Relaxed structures from a DFT study of the reaction O-TiCl3* + H2O → O-TiCl2(OH)* + HCl (co-reactant's ligand exchange; following O-H* + TiCl4 → O-TiCl3* + HCl; the grafted Ti is bonded to one O and two OH of the surface) on hydroxylated α-Al2O3(0001), with 15.3 bridging OH per nm²

They can include metastable forms, forms that only their symmetry keeps from distorting, and reference structures, such as a clean host or a free molecule. Many lattices were held, and may come from another functional. Learned potentials proposed many of the starting structures, and made any amorphous part.

A slab (49 Al, 3 Cl, 20 H, 84 O and 1 Ti atoms), relaxed in r2SCAN+rVV10 with the first 35 atoms held:
157
Lattice="12.5758 0 0 -6.2879 10.891 0 0 0 22.5" pbc="T T F"
Al 0.001 0 6
Al 8.085 1.556 6
Al 3.594 3.112 6
Al -0.897 4.668 6
Al 7.187 6.224 6
Al 2.696 7.78 6
Al -1.796 9.335 6
O 11.002 0.59 6.137
O 1.299 1.069 6.137
O 3.871 1.453 6.137
O 6.511 2.146 6.137
O 9.383 2.625 6.137
O -0.621 3.009 6.137
O 2.019 3.702 6.137
O 4.892 4.181 6.137
O 7.464 4.565 6.137
O -2.472 5.258 6.137
O 0.401 5.737 6.137
O 2.972 6.121 6.137
O 5.612 6.814 6.137
O -4.091 7.293 6.137
O -1.519 7.677 6.137
O 1.121 8.369 6.137
O 3.994 8.848 6.137
O 6.565 9.233 6.137
O -3.37 9.925 6.137
O -0.498 10.404 6.137
O 2.074 10.789 6.137
Al 5.391 1.038 7.002
Al 0.899 2.594 7.002
Al 8.984 4.149 7.002
Al 4.492 5.705 7.002
Al 0.001 7.261 7.002
Al -4.491 8.817 7.002
Al 3.594 10.373 7.002
Al 2.695 0.516 7.279
Al 10.778 2.073 7.28
Al 6.291 3.629 7.278
Al 1.797 5.19 7.275
Al -2.695 6.744 7.278
Al 5.392 8.299 7.278
Al 0.899 9.856 7.28
O 4.274 0.07 8.283
O 6.785 0.56 8.279
O 9.597 0.932 8.279
O -0.216 1.624 8.283
O 2.294 2.116 8.279
O 5.107 2.488 8.28
O 7.872 3.175 8.281
O 10.385 3.664 8.279
O 0.614 4.044 8.281
O 3.378 4.732 8.276
O 5.891 5.222 8.274
O 8.703 5.595 8.276
O -1.114 6.292 8.275
O 1.399 6.785 8.275
O 4.211 7.154 8.27
O 6.974 7.844 8.274
O -3.094 8.34 8.273
O -0.284 8.715 8.278
O 2.476 9.405 8.276
O 4.99 9.895 8.274
O -4.776 10.268 8.276
Al 3.598 3.11 9.137
Al -0.904 4.669 9.143
Al 7.195 6.22 9.15
Al 2.701 7.789 9.148
Al 8.086 1.552 9.159
Al -1.801 9.336 9.157
Al 6.286 10.886 9.152
Al 5.388 1.034 9.616
Al 0.892 2.581 9.601
Al 8.981 4.141 9.614
Al 4.51 5.708 9.592
Al -0.01 7.282 9.601
Al -4.494 8.813 9.607
Al 3.588 10.374 9.614
O 0.214 5.638 10.448
O 2.979 6.348 10.426
O 5.812 6.696 10.441
O 3.802 8.737 10.449
O 8.356 0.122 10.464
O 11.185 0.477 10.467
O 1.103 0.958 10.466
O 3.852 1.683 10.466
O 6.691 2.035 10.47
O 9.206 2.518 10.475
O -0.595 3.233 10.496
O 2.199 3.607 10.457
O 4.696 4.078 10.47
O 7.461 4.782 10.461
O -2.277 5.134 10.454
O 8.304 7.18 10.454
O -1.529 7.906 10.45
O 1.307 8.247 10.472
O 6.558 9.448 10.454
O -3.191 9.813 10.463
O -0.688 10.296 10.471
Al 1.812 5.233 11.253
Al 2.679 0.51 11.392
Al 10.79 2.067 11.416
Al 6.294 3.625 11.404
Al -2.694 6.74 11.378
Al 5.391 8.276 11.384
Al 0.9 9.85 11.403
Al 8.065 1.573 11.733
Al 3.583 3.123 11.697
Al -0.906 4.693 11.713
Al 7.171 6.235 11.718
Al 2.679 7.796 11.737
Al -1.822 9.362 11.733
Al 6.244 10.86 11.72
O 4.236 7.301 12.488
O 4.038 0.005 12.613
O 6.929 0.442 12.599
O 9.606 1.11 12.573
O 2.35 2.075 12.561
O 5.089 2.66 12.574
O 7.652 3.095 12.627
O -1.978 3.555 12.624
O 0.708 4.355 12.647
O 3.185 4.677 12.624
O 6.016 5.116 12.582
H 3.964 5.278 12.617
O 8.713 5.752 12.55
O -1.32 6.214 12.569
H -0.618 6.882 12.648
O 6.77 7.754 12.608
O -2.946 8.22 12.601
H 7.527 8.362 12.645
O -0.277 8.862 12.558
O 2.261 9.307 12.624
O 5.112 9.742 12.584
O -4.774 10.447 12.559
H 4.787 0.623 12.668
O -0.451 1.462 12.662
H 1.049 3.446 12.737
H 8.388 3.73 12.664
O 1.629 6.599 12.652
H 3.026 9.907 12.675
H 0.401 1.898 12.779
H 4.364 7.331 13.442
H 7.254 0.174 13.464
H 9.778 1.315 13.493
H 2.554 1.966 13.501
H 5.231 2.873 13.498
H -1.643 3.33 13.498
H 6.299 4.896 13.474
H 8.896 5.967 13.466
H -2.597 7.953 13.457
H -0.071 8.972 13.489
H 5.409 9.462 13.454
H -4.578 10.603 13.484
Ti 1.755 5.527 14.116
Cl 1.859 3.448 15.231
Cl 3.502 6.398 15.28
Cl 0.096 6.374 15.355

A slab (49 Al, 3 Cl, 22 H, 85 O and 1 Ti atoms), relaxed in r2SCAN+rVV10 with the first 35 atoms held:
160
Lattice="12.5758 0 0 -6.2879 10.891 0 0 0 25" pbc="T T F"
Al 0.001 0 6
Al 8.085 1.556 6
Al 3.594 3.112 6
Al -0.897 4.668 6
Al 7.187 6.224 6
Al 2.696 7.78 6
Al -1.796 9.335 6
O 11.002 0.59 6.137
O 1.299 1.069 6.137
O 3.871 1.453 6.137
O 6.511 2.146 6.137
O 9.383 2.625 6.137
O -0.621 3.009 6.137
O 2.019 3.702 6.137
O 4.892 4.181 6.137
O 7.464 4.565 6.137
O -2.472 5.258 6.137
O 0.401 5.737 6.137
O 2.972 6.121 6.137
O 5.612 6.814 6.137
O -4.091 7.293 6.137
O -1.519 7.677 6.137
O 1.121 8.369 6.137
O 3.994 8.848 6.137
O 6.565 9.233 6.137
O -3.37 9.925 6.137
O -0.498 10.404 6.137
O 2.074 10.789 6.137
Al 5.391 1.038 7.002
Al 0.899 2.594 7.002
Al 8.984 4.149 7.002
Al 4.492 5.705 7.002
Al 0.001 7.261 7.002
Al -4.491 8.817 7.002
Al 3.594 10.373 7.002
Al 2.696 0.516 7.278
Al 10.779 2.074 7.28
Al 6.292 3.63 7.278
Al 1.796 5.188 7.274
Al -2.695 6.743 7.278
Al 5.391 8.299 7.28
Al 0.899 9.857 7.279
O 4.278 0.069 8.278
O 6.789 0.562 8.278
O 9.6 0.932 8.278
O -0.215 1.621 8.281
O 2.296 2.114 8.274
O 5.11 2.49 8.276
O 7.87 3.178 8.28
O 10.383 3.667 8.277
O 0.613 4.043 8.278
O 3.377 4.733 8.278
O 5.888 5.223 8.279
O 8.701 5.597 8.277
O -1.115 6.293 8.274
O 1.398 6.785 8.277
O 4.207 7.154 8.275
O 6.973 7.843 8.276
O -3.093 8.338 8.273
O -0.284 8.714 8.278
O 2.477 9.404 8.279
O 4.991 9.894 8.278
O -4.774 10.264 8.274
Al 3.599 3.106 9.133
Al -0.907 4.668 9.143
Al 2.697 7.788 9.148
Al 8.09 1.557 9.157
Al 7.191 6.222 9.152
Al -1.801 9.338 9.152
Al -6.284 10.883 9.152
Al 5.396 1.036 9.612
Al 0.892 2.574 9.599
Al 8.98 4.149 9.616
Al 4.501 5.709 9.601
Al -0.013 7.28 9.597
Al -4.49 8.812 9.61
Al 3.596 10.377 9.615
O 2.2 3.597 10.447
O 0.202 5.631 10.437
O 2.966 6.34 10.446
O 8.366 0.129 10.462
O 11.191 0.48 10.474
O 1.117 0.948 10.451
O 3.865 1.677 10.45
O 6.694 2.039 10.469
O 9.202 2.519 10.463
O -0.602 3.228 10.479
O 4.687 4.081 10.478
O 7.459 4.789 10.466
O -2.279 5.144 10.458
O 5.802 6.704 10.451
O 8.304 7.181 10.462
O -1.524 7.9 10.458
O 1.305 8.251 10.473
O 3.807 8.736 10.456
O 6.563 9.448 10.459
O -3.178 9.807 10.458
O -0.676 10.296 10.463
Al 1.776 5.2 11.244
Al 2.705 0.498 11.393
Al 10.78 2.073 11.414
Al 6.289 3.631 11.408
Al -2.694 6.733 11.393
Al 5.391 8.289 11.405
Al 0.913 9.869 11.395
Al 8.075 1.587 11.731
Al 3.572 3.107 11.69
Al -0.893 4.653 11.719
Al 7.159 6.242 11.716
Al 2.693 7.811 11.728
Al -1.793 9.341 11.72
Al 6.277 10.884 11.715
O 2.411 2.011 12.528
O -1.272 6.218 12.527
O 4.215 7.31 12.523
O 6.945 0.454 12.608
O 9.611 1.129 12.593
O -0.366 1.533 12.617
H 0.42 2.11 12.599
O 5.087 2.679 12.572
O 7.651 3.107 12.623
O -2.01 3.556 12.592
O 3.123 4.676 12.629
O 6.004 5.125 12.586
O 8.691 5.775 12.589
O 1.553 6.65 12.628
H 0.643 7.023 12.626
O 6.765 7.761 12.617
O -2.937 8.221 12.598
H 7.509 8.388 12.64
O -0.244 8.876 12.571
O 2.275 9.325 12.612
O 5.131 9.779 12.59
O -4.757 10.424 12.561
O -2.216 10.863 12.613
H 4.815 0.597 12.666
H 8.39 3.738 12.669
O 0.684 4.347 12.661
H 3.897 5.282 12.702
H 3.036 9.929 12.673
H 7.317 0.195 13.456
H 9.728 1.401 13.512
H 2.551 1.892 13.474
H 5.248 2.846 13.502
H -1.844 3.31 13.52
H 6.295 4.895 13.473
H 8.754 6.087 13.494
H -1.328 6.178 13.489
H 4.3 7.316 13.484
H -2.638 8.055 13.494
H -0.095 9.136 13.482
H 5.41 9.5 13.466
H -4.573 10.643 13.476
Ti 1.613 5.002 14.077
H -0.906 1.791 14.25
O 11.034 2.139 14.918
Cl 3.296 6.156 15.22
Cl 1.839 3.1 15.331
Cl -0.098 5.908 15.303
H -1.001 2.51 15.624

A slab (49 Al, 3 Cl, 22 H, 85 O and 1 Ti atoms), relaxed in r2SCAN+rVV10 with the first 35 atoms held:
160
Lattice="12.5758 0 0 -6.2879 10.891 0 0 0 25" pbc="T T F"
Al 0.001 0 6
Al 8.085 1.556 6
Al 3.594 3.112 6
Al -0.897 4.668 6
Al 7.187 6.224 6
Al 2.696 7.78 6
Al -1.796 9.335 6
O 11.002 0.59 6.137
O 1.299 1.069 6.137
O 3.871 1.453 6.137
O 6.511 2.146 6.137
O 9.383 2.625 6.137
O -0.621 3.009 6.137
O 2.019 3.702 6.137
O 4.892 4.181 6.137
O 7.464 4.565 6.137
O -2.472 5.258 6.137
O 0.401 5.737 6.137
O 2.972 6.121 6.137
O 5.612 6.814 6.137
O -4.091 7.293 6.137
O -1.519 7.677 6.137
O 1.121 8.369 6.137
O 3.994 8.848 6.137
O 6.565 9.233 6.137
O -3.37 9.925 6.137
O -0.498 10.404 6.137
O 2.074 10.789 6.137
Al 5.391 1.038 7.002
Al 0.899 2.594 7.002
Al 8.984 4.149 7.002
Al 4.492 5.705 7.002
Al 0.001 7.261 7.002
Al -4.491 8.817 7.002
Al 3.594 10.373 7.002
Al 2.696 0.516 7.279
Al 10.779 2.073 7.28
Al 6.291 3.63 7.279
Al 1.797 5.187 7.273
Al -2.696 6.744 7.278
Al 5.392 8.299 7.28
Al 0.899 9.858 7.278
O 4.278 0.069 8.274
O 6.79 0.562 8.276
O 9.6 0.934 8.278
O -0.215 1.621 8.283
O 2.294 2.117 8.273
O 5.112 2.491 8.275
O 7.872 3.179 8.282
O 10.383 3.667 8.276
O 0.614 4.045 8.279
O 3.375 4.732 8.281
O 5.888 5.223 8.279
O 8.702 5.596 8.28
O -1.115 6.291 8.275
O 1.398 6.785 8.278
O 4.207 7.153 8.275
O 6.973 7.843 8.277
O -3.092 8.337 8.271
O -0.285 8.712 8.276
O 2.477 9.406 8.277
O 4.991 9.894 8.277
O -4.774 10.266 8.274
Al 3.603 3.102 9.137
Al -0.909 4.665 9.136
Al 2.698 7.791 9.143
Al -1.804 9.341 9.148
Al 8.087 1.557 9.159
Al 7.191 6.222 9.156
Al -6.283 10.881 9.159
Al 5.396 1.038 9.616
Al 0.892 2.569 9.599
Al 8.974 4.148 9.619
Al 4.506 5.705 9.602
Al -0.014 7.286 9.593
Al -4.49 8.812 9.611
Al 3.597 10.382 9.613
O 3.857 1.674 10.437
O 0.204 5.637 10.436
O 2.966 6.345 10.447
O 8.366 0.132 10.46
O 11.195 0.479 10.469
O 1.118 0.954 10.461
O 6.698 2.044 10.466
O 9.212 2.525 10.473
O -0.601 3.235 10.477
O 2.194 3.588 10.459
O 4.678 4.08 10.48
O 7.454 4.787 10.471
O -2.28 5.137 10.468
O 5.802 6.704 10.452
O 8.304 7.179 10.462
O -1.525 7.896 10.455
O 1.307 8.254 10.472
O 3.81 8.738 10.45
O 6.567 9.451 10.461
O -3.18 9.807 10.451
O -0.672 10.291 10.453
Al 1.782 5.199 11.211
Al 2.703 0.5 11.398
Al 10.796 2.065 11.41
Al 6.28 3.63 11.432
Al -2.699 6.735 11.394
Al 5.399 8.292 11.4
Al 0.912 9.875 11.395
Al 12.565 0.003 11.732
Al 8.072 1.594 11.73
Al 3.566 3.092 11.698
Al -0.892 4.661 11.706
Al 7.157 6.238 11.723
Al 2.703 7.829 11.719
Al -1.794 9.336 11.71
O -1.272 6.219 12.525
O 4.216 7.313 12.519
O 6.928 0.463 12.589
O 9.613 1.116 12.573
O -0.401 1.527 12.63
O 2.443 2 12.597
O 5.086 2.703 12.555
O 7.659 3.107 12.628
O -1.972 3.55 12.641
O 3.117 4.698 12.63
O 5.997 5.134 12.587
O 8.694 5.769 12.588
O 1.54 6.692 12.634
H 0.637 7.091 12.614
O 6.768 7.763 12.616
O -2.941 8.22 12.586
H 7.508 8.395 12.642
O -0.244 8.871 12.568
O 2.275 9.334 12.607
O 5.13 9.772 12.588
O -4.758 10.43 12.573
O -2.215 10.85 12.589
H 4.814 0.578 12.689
H 0.396 2.079 12.699
H 8.39 3.746 12.682
O 0.69 4.365 12.658
H 3.916 5.274 12.697
H 3.03 9.946 12.668
H 7.224 0.238 13.475
H 9.766 1.345 13.491
H 2.837 1.762 13.461
H 5.136 2.64 13.52
H -1.57 3.254 13.464
H 6.226 4.873 13.483
H 8.751 6.068 13.498
H -1.356 6.186 13.483
H 4.32 7.339 13.476
H -2.682 8.086 13.5
H -0.115 9.15 13.478
H 5.429 9.492 13.458
H -4.57 10.692 13.478
Ti 1.617 5.116 14.012
O 1.696 3.525 15.219
Cl 3.328 6.155 15.232
H 2.591 2.897 15.266
Cl -0.066 5.988 15.312
Cl 3.941 1.884 15.36
H 1.517 3.76 16.139

A slab (49 Al, 3 Cl, 22 H, 85 O and 1 Ti atoms), relaxed in r2SCAN+rVV10 with the first 35 atoms held:
160
Lattice="12.5758 0 0 -6.2879 10.891 0 0 0 25" pbc="T T F"
Al 0.001 0 6
Al 8.085 1.556 6
Al 3.594 3.112 6
Al -0.897 4.668 6
Al 7.187 6.224 6
Al 2.696 7.78 6
Al -1.796 9.335 6
O 11.002 0.59 6.137
O 1.299 1.069 6.137
O 3.871 1.453 6.137
O 6.511 2.146 6.137
O 9.383 2.625 6.137
O -0.621 3.009 6.137
O 2.019 3.702 6.137
O 4.892 4.181 6.137
O 7.464 4.565 6.137
O -2.472 5.258 6.137
O 0.401 5.737 6.137
O 2.972 6.121 6.137
O 5.612 6.814 6.137
O -4.091 7.293 6.137
O -1.519 7.677 6.137
O 1.121 8.369 6.137
O 3.994 8.848 6.137
O 6.565 9.233 6.137
O -3.37 9.925 6.137
O -0.498 10.404 6.137
O 2.074 10.789 6.137
Al 5.391 1.038 7.002
Al 0.899 2.594 7.002
Al 8.984 4.149 7.002
Al 4.492 5.705 7.002
Al 0.001 7.261 7.002
Al -4.491 8.817 7.002
Al 3.594 10.373 7.002
Al 2.696 0.516 7.279
Al 10.778 2.073 7.28
Al 6.292 3.63 7.279
Al 1.797 5.187 7.272
Al -2.697 6.744 7.278
Al 5.393 8.298 7.28
Al 0.899 9.858 7.278
O 4.277 0.068 8.277
O 6.789 0.559 8.275
O 9.6 0.932 8.277
O -0.214 1.62 8.282
O 2.295 2.116 8.274
O 5.111 2.489 8.273
O 7.873 3.179 8.28
O 10.383 3.668 8.276
O 0.614 4.045 8.278
O 3.374 4.733 8.277
O 5.889 5.225 8.278
O 8.703 5.597 8.282
O -1.117 6.293 8.274
O 1.397 6.785 8.277
O 4.207 7.153 8.274
O 6.974 7.843 8.279
O -3.092 8.337 8.276
O -0.287 8.712 8.279
O 2.477 9.404 8.276
O 4.991 9.893 8.277
O -4.773 10.265 8.276
Al 3.604 3.105 9.135
Al -0.91 4.667 9.135
Al 2.699 7.79 9.141
Al 8.088 1.557 9.156
Al 7.193 6.221 9.161
Al -1.804 9.342 9.155
Al 6.292 10.88 9.156
Al 5.397 1.038 9.614
Al 0.893 2.57 9.598
Al 8.974 4.148 9.622
Al 4.508 5.705 9.598
Al -0.016 7.288 9.592
Al -4.491 8.809 9.614
Al 3.596 10.379 9.613
O 3.859 1.674 10.444
O 0.195 5.639 10.43
O 2.969 6.344 10.444
O 8.367 0.128 10.459
O 11.194 0.477 10.469
O 1.118 0.953 10.459
O 6.701 2.039 10.457
O 9.215 2.522 10.468
O -0.601 3.233 10.473
O 2.201 3.59 10.454
O 4.68 4.079 10.465
O 7.454 4.787 10.47
O -2.281 5.14 10.474
O 5.799 6.703 10.453
O 8.303 7.179 10.471
O -1.522 7.894 10.47
O 1.305 8.255 10.469
O 3.809 8.735 10.452
O 6.565 9.449 10.462
O -3.179 9.807 10.461
O -0.677 10.294 10.46
Al 1.779 5.196 11.204
Al 2.701 0.504 11.395
Al 10.794 2.065 11.413
Al 6.28 3.62 11.429
Al -2.699 6.737 11.404
Al 5.396 8.285 11.402
Al 0.914 9.873 11.397
Al 12.558 -0.001 11.726
Al 8.076 1.591 11.725
Al 3.586 3.106 11.697
Al -0.886 4.659 11.702
Al 7.149 6.221 11.735
Al 2.695 7.819 11.716
Al -1.794 9.349 11.722
O 4.206 7.302 12.534
O 6.936 0.459 12.584
O 9.615 1.114 12.575
O -0.4 1.524 12.628
O 2.422 2.021 12.571
O 5.092 2.665 12.552
O 7.659 3.098 12.614
O -1.97 3.553 12.636
O 0.705 4.351 12.622
O 3.15 4.706 12.637
O 5.991 5.114 12.577
O 8.697 5.774 12.597
O -1.262 6.209 12.575
O 1.518 6.655 12.592
H 0.603 7.027 12.584
O 6.762 7.754 12.62
O -2.933 8.224 12.603
H 7.509 8.378 12.64
O -0.245 8.878 12.573
O 2.273 9.322 12.609
O 5.129 9.766 12.591
O -4.761 10.43 12.564
O -2.218 10.873 12.612
H 4.802 0.623 12.665
H 0.387 2.093 12.666
H 8.375 3.748 12.697
H 3.942 5.297 12.682
H 3.028 9.932 12.675
H 7.227 0.259 13.477
H 9.757 1.366 13.489
H 2.709 1.834 13.471
H 5.241 2.87 13.5
H -1.586 3.294 13.481
H 6.082 4.866 13.511
H -1.471 6.03 13.498
H 8.713 6.068 13.51
H 4.277 7.41 13.488
H -2.63 8.056 13.498
H -0.09 9.162 13.477
H 5.43 9.488 13.46
H -4.589 10.656 13.479
Ti 1.623 5.09 14
O 2.466 3.581 15.041
H 3.561 3.634 15.175
Cl 2.785 6.645 15.257
Cl 5.238 3.643 15.414
Cl -0.207 5.058 15.386
H 2.107 3.528 15.938

A slab (49 Al, 3 Cl, 22 H, 85 O and 1 Ti atoms), relaxed in r2SCAN+rVV10 with the first 35 atoms held:
160
Lattice="12.5758 0 0 -6.2879 10.891 0 0 0 25" pbc="T T F"
Al 0.001 0 6
Al 8.085 1.556 6
Al 3.594 3.112 6
Al -0.897 4.668 6
Al 7.187 6.224 6
Al 2.696 7.78 6
Al -1.796 9.335 6
O 11.002 0.59 6.137
O 1.299 1.069 6.137
O 3.871 1.453 6.137
O 6.511 2.146 6.137
O 9.383 2.625 6.137
O -0.621 3.009 6.137
O 2.019 3.702 6.137
O 4.892 4.181 6.137
O 7.464 4.565 6.137
O -2.472 5.258 6.137
O 0.401 5.737 6.137
O 2.972 6.121 6.137
O 5.612 6.814 6.137
O -4.091 7.293 6.137
O -1.519 7.677 6.137
O 1.121 8.369 6.137
O 3.994 8.848 6.137
O 6.565 9.233 6.137
O -3.37 9.925 6.137
O -0.498 10.404 6.137
O 2.074 10.789 6.137
Al 5.391 1.038 7.002
Al 0.899 2.594 7.002
Al 8.984 4.149 7.002
Al 4.492 5.705 7.002
Al 0.001 7.261 7.002
Al -4.491 8.817 7.002
Al 3.594 10.373 7.002
Al 2.695 0.516 7.279
Al 10.779 2.073 7.279
Al 6.291 3.63 7.278
Al 1.797 5.188 7.273
Al -2.696 6.744 7.278
Al 5.392 8.299 7.28
Al 0.898 9.857 7.279
O 4.277 0.07 8.279
O 6.788 0.561 8.277
O 9.6 0.932 8.277
O -0.214 1.62 8.281
O 2.296 2.115 8.275
O 5.109 2.49 8.277
O 7.871 3.178 8.281
O 10.382 3.667 8.276
O 0.614 4.043 8.276
O 3.377 4.734 8.276
O 5.89 5.225 8.277
O 8.702 5.597 8.279
O -1.116 6.292 8.274
O 1.397 6.785 8.277
O 4.208 7.154 8.274
O 6.974 7.844 8.278
O -3.093 8.339 8.275
O -0.285 8.713 8.279
O 2.477 9.404 8.278
O 4.991 9.893 8.277
O -4.773 10.265 8.275
Al 3.6 3.107 9.135
Al -0.907 4.666 9.135
Al 2.698 7.788 9.146
Al 8.088 1.556 9.156
Al 7.193 6.223 9.155
Al -1.803 9.34 9.155
Al -6.284 10.882 9.156
Al 5.392 1.037 9.614
Al 0.894 2.573 9.601
Al 8.978 4.148 9.616
Al 4.505 5.708 9.597
Al -0.015 7.283 9.596
Al -4.489 8.814 9.614
Al 3.595 10.376 9.612
O 2.2 3.599 10.445
O 0.202 5.633 10.433
O 2.969 6.345 10.441
O 8.364 0.128 10.46
O 11.19 0.475 10.466
O 1.116 0.951 10.459
O 3.861 1.677 10.455
O 6.695 2.04 10.466
O 9.208 2.521 10.469
O -0.605 3.23 10.471
O 4.687 4.081 10.47
O 7.458 4.788 10.465
O -2.28 5.139 10.466
O 5.802 6.703 10.452
O 8.305 7.181 10.465
O -1.525 7.9 10.461
O 1.305 8.252 10.472
O 3.807 8.736 10.456
O 6.565 9.45 10.462
O -3.181 9.811 10.464
O -0.677 10.296 10.462
Al 1.782 5.205 11.228
Al 2.699 0.505 11.409
Al 10.789 2.063 11.404
Al 6.286 3.63 11.413
Al -2.694 6.736 11.399
Al 5.394 8.288 11.398
Al 0.911 9.868 11.394
Al 12.557 0.002 11.725
Al 8.07 1.588 11.726
Al 3.579 3.109 11.693
Al -0.895 4.657 11.703
Al 7.159 6.235 11.722
Al 2.691 7.809 11.726
Al -1.796 9.346 11.722
O 2.412 2.027 12.548
O -1.266 6.213 12.532
O 4.215 7.299 12.525
O 6.938 0.455 12.597
O 9.609 1.11 12.572
O -0.411 1.526 12.624
O 5.091 2.681 12.57
O 7.657 3.101 12.621
O -1.988 3.547 12.63
O 0.674 4.316 12.643
O 3.135 4.697 12.606
O 6.009 5.122 12.583
O 8.698 5.769 12.585
O 1.557 6.643 12.625
H 0.649 7.017 12.63
O 6.764 7.759 12.618
O -2.938 8.222 12.599
H 7.51 8.384 12.643
O -0.247 8.877 12.571
O 2.275 9.322 12.614
O 5.128 9.768 12.59
O -4.766 10.435 12.573
O -2.219 10.866 12.618
H 4.803 0.611 12.677
H 0.37 2.104 12.657
H 8.387 3.739 12.679
H 3.895 5.324 12.659
H 3.037 9.927 12.664
H 7.284 0.207 13.458
H 9.765 1.357 13.485
H 2.537 1.963 13.501
H 5.242 2.89 13.499
H -1.596 3.27 13.464
H 6.256 4.866 13.48
H 8.758 6.047 13.501
H -1.324 6.164 13.494
H 4.317 7.357 13.481
H -2.649 8.056 13.5
H -0.102 9.141 13.482
H 5.438 9.487 13.455
H -4.593 10.676 13.485
Ti 1.616 4.934 14.041
O 1.985 3.406 14.963
Cl -0.083 5.818 15.328
Cl 3.31 6.188 15.31
H 4.629 4.802 15.51
Cl 5.535 3.807 15.641
H 2.431 3.451 15.818

A slab (49 Al, 3 Cl, 22 H, 85 O and 1 Ti atoms), relaxed in r2SCAN+rVV10 with the first 35 atoms held:
160
Lattice="12.5758 0 0 -6.2879 10.891 0 0 0 25" pbc="T T F"
Al 0.001 0 6
Al 8.085 1.556 6
Al 3.594 3.112 6
Al -0.897 4.668 6
Al 7.187 6.224 6
Al 2.696 7.78 6
Al -1.796 9.335 6
O 11.002 0.59 6.137
O 1.299 1.069 6.137
O 3.871 1.453 6.137
O 6.511 2.146 6.137
O 9.383 2.625 6.137
O -0.621 3.009 6.137
O 2.019 3.702 6.137
O 4.892 4.181 6.137
O 7.464 4.565 6.137
O -2.472 5.258 6.137
O 0.401 5.737 6.137
O 2.972 6.121 6.137
O 5.612 6.814 6.137
O -4.091 7.293 6.137
O -1.519 7.677 6.137
O 1.121 8.369 6.137
O 3.994 8.848 6.137
O 6.565 9.233 6.137
O -3.37 9.925 6.137
O -0.498 10.404 6.137
O 2.074 10.789 6.137
Al 5.391 1.038 7.002
Al 0.899 2.594 7.002
Al 8.984 4.149 7.002
Al 4.492 5.705 7.002
Al 0.001 7.261 7.002
Al -4.491 8.817 7.002
Al 3.594 10.373 7.002
Al 2.695 0.516 7.279
Al 10.779 2.073 7.28
Al 6.292 3.63 7.279
Al 1.796 5.187 7.273
Al -2.695 6.744 7.278
Al 5.393 8.299 7.279
Al 0.898 9.858 7.278
O 4.276 0.07 8.277
O 6.789 0.562 8.278
O 9.599 0.933 8.281
O -0.215 1.622 8.282
O 2.296 2.116 8.275
O 5.111 2.491 8.277
O 7.872 3.178 8.283
O 10.383 3.666 8.279
O 0.614 4.043 8.278
O 3.378 4.733 8.278
O 5.889 5.223 8.279
O 8.703 5.596 8.279
O -1.116 6.291 8.274
O 1.398 6.784 8.275
O 4.208 7.153 8.273
O 6.973 7.843 8.276
O -3.093 8.338 8.272
O -0.284 8.713 8.276
O 2.477 9.406 8.276
O 4.991 9.894 8.275
O -4.774 10.265 8.274
Al 3.601 3.105 9.136
Al -0.906 4.667 9.14
Al 2.697 7.789 9.137
Al 8.087 1.556 9.163
Al 7.194 6.222 9.152
Al -1.803 9.34 9.155
Al -6.284 10.882 9.155
Al 5.394 1.037 9.614
Al 0.894 2.573 9.602
Al 8.98 4.146 9.618
Al 4.505 5.707 9.598
Al -0.015 7.284 9.596
Al -4.489 8.815 9.611
Al 3.594 10.379 9.612
O 0.203 5.634 10.433
O 2.967 6.34 10.439
O 5.805 6.702 10.449
O 3.811 8.735 10.447
O 8.362 0.124 10.468
O 11.191 0.477 10.468
O 1.116 0.949 10.455
O 3.865 1.681 10.452
O 6.695 2.041 10.471
O 9.206 2.521 10.478
O -0.6 3.233 10.48
O 2.198 3.6 10.453
O 4.687 4.083 10.481
O 7.459 4.786 10.468
O -2.279 5.136 10.468
O 8.305 7.181 10.462
O -1.528 7.898 10.452
O 1.311 8.255 10.466
O 6.565 9.45 10.459
O -3.18 9.808 10.459
O -0.68 10.294 10.454
Al 1.776 5.204 11.238
Al 2.702 0.499 11.398
Al 10.791 2.065 11.412
Al 6.289 3.63 11.411
Al -2.694 6.737 11.394
Al 5.4 8.29 11.395
Al 0.898 9.866 11.4
Al 12.56 0.003 11.725
Al 8.069 1.579 11.742
Al 3.569 3.112 11.696
Al -0.89 4.66 11.714
Al 7.162 6.24 11.716
Al 2.705 7.803 11.701
Al -1.789 9.34 11.726
O 2.409 2.016 12.535
O -1.274 6.221 12.522
O 4.223 7.299 12.506
O 6.929 0.452 12.589
O 9.614 1.108 12.574
O -0.407 1.525 12.626
O 5.085 2.687 12.576
O 7.651 3.101 12.634
O -1.983 3.549 12.637
O 3.128 4.698 12.632
O 6.01 5.125 12.589
O 8.694 5.769 12.586
O 1.547 6.67 12.613
H 0.638 7.05 12.599
O 6.769 7.761 12.614
O -2.938 8.221 12.598
H 7.514 8.387 12.64
O -0.242 8.88 12.559
O 2.313 9.321 12.606
O 5.128 9.77 12.587
H 3.071 9.936 12.627
O -4.763 10.43 12.567
O -2.221 10.865 12.609
H 4.815 0.593 12.662
H 0.376 2.1 12.671
H 8.388 3.733 12.686
O 0.681 4.363 12.673
H 3.9 5.308 12.686
H 7.106 0.221 13.507
H 9.769 1.315 13.497
H 2.566 1.892 13.477
H 5.24 2.848 13.508
H -1.595 3.268 13.473
H 6.306 4.892 13.473
H 8.763 6.077 13.492
H -1.317 6.198 13.485
H 4.304 7.33 13.467
H -2.638 8.065 13.497
H -0.072 9.083 13.499
H 5.427 9.487 13.456
H -4.587 10.658 13.482
Ti 1.619 5.04 14.071
H 1.696 9.199 14.27
O 0.997 9.408 14.929
Cl 3.208 6.357 15.216
Cl 1.987 3.197 15.335
Cl -0.124 5.903 15.304
H 1.038 8.701 15.583
